DFT results

Formula  Space group  System  Method  E_form [eV]
Lu4Ru7Ge6  #229  neutral Ru vacancy (4-fold site), 34-atom supercell, referenced to the pure elements  r2SCAN meta-GGA  1.46